DFT results

FeNi2Zn in I4/mmm; r²SCAN; Fe-site V_zz: -0.20 ×10²¹ V/m²; η_Q(Fe): 0.00; Ni-site V_zz: -2.08 ×10²¹ V/m²; η_Q(Ni): 0.00; abs(C_Q) for Ni: 8.16 MHz; highest ν_NQR(Ni): 4.08 MHz
FeKO8Tc2 in C2/m, no. 12; r2SCAN+U; K-site V_zz: -2.70 ×10²¹ V/m²; η_Q(K): 0.03; abs(C_Q) for K: 3.94 MHz; highest ν_NQR(K): 1.97 MHz; Fe-site V_zz: -14.1 ×10²¹ V/m²; η_Q(Fe): 0.90
LuFe6Sn6 in P6/mmm; r²SCAN; Lu-site V_zz: -1.59 ×10²¹ V/m²; η_Q(Lu): 0.00; abs(C_Q) for Lu: 134 MHz; highest ν_NQR(Lu): 28.8 MHz; Fe-site V_zz: 3.32 ×10²¹ V/m²; η_Q(Fe): 0.79
MnPt3Al in C2/c; r²SCAN; Mn-site V_zz: -1.92 ×10²¹ V/m²; η_Q(Mn): 0.28; abs(C_Q) for Mn: 15.3 MHz; highest ν_NQR(Mn): 4.53 MHz; Al-site V_zz: -0.88 ×10²¹ V/m²; η_Q(Al): 0.82
KLiO3Ti in Cmcm, no. 63; r²SCAN; K-site V_zz: 3.62 ×10²¹ V/m²; η_Q(K): 0.07; abs(C_Q) for K: 5.28 MHz; highest ν_NQR(K): 2.64 MHz; Li-site V_zz: 0.041 ×10²¹ V/m²; η_Q(Li): 0.56
BaCa2IrLa in P4/mmm, no. 123; r²SCAN; Ba-site V_zz: 0.40 ×10²¹ V/m²; η_Q(Ba): 0.00; abs(C_Q) for Ba: 2.29 MHz; highest ν_NQR(Ba): 1.15 MHz; Ca-site V_zz: -5.78 ×10²¹ V/m²; η_Q(Ca): 0.03
AgAuCl6Fr2 in I4/mmm, no. 139; r2SCAN+rVV10; Fr-site V_zz: 4.35 ×10²¹ V/m²; η_Q(Fr): 0.00; Ag-site V_zz: -14.6 ×10²¹ V/m²; η_Q(Ag): 0.00
Bi2CeSe6Tl3 in C2/m, no. 12; r2SCAN+rVV10; Bi-site V_zz: -3.53 ×10²¹ V/m²; η_Q(Bi): 0.29; abs(C_Q) for Bi: 36.0 MHz; highest ν_NQR(Bi): 5.96 MHz
VSiTe3 in P-1; r2SCAN+rVV10; V-site V_zz: -3.95 ×10²¹ V/m²; η_Q(V): 0.41; abs(C_Q) for V: 4.97 MHz; highest ν_NQR(V): 1.05 MHz; Si-site V_zz: -2.95 ×10²¹ V/m²; η_Q(Si): 0.33
Rb2AgCdF6 in I4/mmm; r²SCAN; Cd-site V_zz: -8.06 ×10²¹ V/m²; η_Q(Cd): 0.00
Br6NaRbTc in P-31c, no. 163; r2SCAN+rVV10; Br-site V_zz: 33.9 ×10²¹ V/m²; η_Q(Br): 0.08; abs(C_Q) for Br: 253 MHz; highest ν_NQR(Br): 127 MHz
C7H6ClFO3S in P21/c, no. 14; r2SCAN+rVV10; S-site V_zz: 8.76 ×10²¹ V/m²; η_Q(S): 0.18; abs(C_Q) for S: 14.7 MHz; highest ν_NQR(S): 7.39 MHz; Cl-site V_zz: 36.5 ×10²¹ V/m²; η_Q(Cl): 0.15